DFT results

Q: What does PET-OMat-S (machine-learned potential) give for Pt2AgB (No. 160)?
A: The heat of formation is -0.11 eV per atom.

Task: estimate the HSE06 result for V3ReW2P6 (No. 162).
Answer: calculated E_gap 0.00 eV

Q: What does WC give for ScCoC2 (No. 38)?
A: The mean density of states in a window of roughly ±0.2 eV centred on E_F is 0.390 states/eV per atom.

Task: estimate the HISS+SOC result for La4SeS3Cl4 (No. 6).
Answer: effective mass of electrons 0.61 mₑ

Q: What does r²SCAN+SOC give for Mg3Nb2 (No. 166)?
A: The V/N is 19.8 Å3/atom.

Task: estimate the HLE16 result for ordered HfRhAs0.5P0.5 (No. 115) (remark: doubtful).
Answer: mean electronic dielectric constant ε_∞ 16.99 and n_∞ (orientational average) 4.121

Task: estimate the MACE-MPA-0 (machine-learned potential) result for Pd4Ni (No. 139) (+2% uniaxial strain along [110]).
Answer: E(ε) − E(0) 1.694 meV per atom and uniaxial tensile stress (negative in compression) 1.904 GPa

Task: estimate the r²SCAN+D3(BJ) result for ordered Mg0.5Cd0.5Sc4Zr (No. 139) (-0.8% biaxial strain in the (110) plane).
Answer: mean density of states in a window of roughly ±0.4 eV centred on E_F 1.286 states/eV per atom, E(ε) − E(0) 1.169 meV per atom and mean in-plane normal stress in the tension-positive convention -1.080 GPa

Q: What does PET-OMat-S (machine-learned potential) give for Lu3HfPd4 (No. 8) (+1.6% uniaxial strain along [001])?
A: The V/N is 20.5 Å3/atom.

Q: What does SevenNet-l3i5+D3(BJ) (machine-learned potential) give for Hf2ZrS4Se2 (No. 156)?
A: The C44 is 15.09 GPa and the Poisson's ratio (Voigt–Reuss–Hill average) is 0.249.

Q: What does r²SCAN+D3(BJ) give for CdSnS3 (No. 148)?
A: The heat of formation is -0.66 eV per atom.

Q: What does N12 give for TiPd2 (No. 139)?
A: The calculated E_gap is 0.00 eV.

Task: estimate the LDA+SOC result for Mg4VO5 (No. 87) (remark: not the ground state; doubtful).
Answer: hole effective mass (harmonic mean over directions) 2.539 mₑ

Q: What does vdW-DF give for K2NaIBr2 (No. 71)?
A: The effective mass of electrons is 0.38 mₑ.

Q: What does SCAN give for ordered Mg0.6Cd0.4Se (No. 119)?
A: The heat of formation is -1.14 eV per atom.

Q: What does PBEsol give for Ag2Pd2Al3 (No. 44)?
A: The V/N is 15.2 Å3/atom.

Task: estimate the PBEsol result for tin dioxide (No. 12).
Answer: heat of formation -1.69 eV per atom
Measurements on SnO2 (tetragonal, P42/mnm) find a formation enthalpy of -580.7 kJ/mol (298 K).

Task: estimate the HSE06 result for BaCu2Si (No. 59).
Answer: heat of formation -0.28 eV per atom

Q: What does PET-OMat-S+D3(BJ) (machine-learned potential) give for Ba2TiPdO6 (No. 225)?
A: The frequency of the lowest Γ-point optical mode (negative values denote imaginary frequencies) is 129.8 cm-1, the mean κ_lat (T = 300 K) is 4.964 W m-1 K-1 and the average lattice thermal conductivity of the isotopically pure crystal at 300 K is 4.991 W m-1 K-1.

Q: What does rVV10 give for MgO4 (No. 10)?
A: The V/N is 12.1 Å3/atom.

Q: What does HSE06 give for indium phosphate (No. 141)?
A: The heat of formation is -2.13 eV per atom.

Task: estimate the r²SCAN result for Cs2TlInCl4 (No. 10) (on the lattice of Cs2TlInBr4) (remark: without LO-TO splitting).
Answer: maximum zone-center phonon frequency (no LO-TO splitting) 121 cm-1

Q: What does HSE06 give for Cs3KAu4 (Pm-3m)?
A: The V/N is 49.4 Å3/atom.

Q: What does r²SCAN give for Ca2AgIn (No. 123)?
A: The calculated E_gap is 0.00 eV.

Q: What does HSE06 give for Hg3SnSeTe3 (P4/mmm)?
A: The heat of formation is -0.12 eV per atom.

Q: What does PBEsol give for Zr2TiAg (P4/mmm) (on the lattice of Zr2TiCu)?
A: The mean density of states in a window of roughly ±0.2 eV centred on E_F is 0.764 states/eV per atom.

Task: estimate the PBEsol result for chalcopyrite zinc silicon nitride (+1% biaxial strain in the (110) plane) (remark: without LO-TO splitting).
Answer: maximum zone-center phonon frequency (no LO-TO splitting) 863 cm-1

Q: What does r²SCAN+D3(BJ) give for ordered Cs1.5Rb0.5Te (No. 115)?
A: The calculated E_gap is 2.16 eV.

Q: What does PBEsol give for Sc4NiCu3 (No. 123) (remark: without LO-TO splitting)?
A: The maximum zone-center phonon frequency (no LO-TO splitting) is 256 cm-1.

Task: estimate the PBEsol result for Cs2PbZn2O4 (C2/m).
Answer: mean electronic dielectric constant ε_∞ 4.908 and n_∞ (orientational average) 2.216

Task: estimate the DSH+SOC result for AcLuTe3 (No. 63).
Answer: calculated E_gap 0.65 eV

Q: What does SG4 give for Zn3InAl (No. 186)?
A: The heat of formation is 0.11 eV per atom.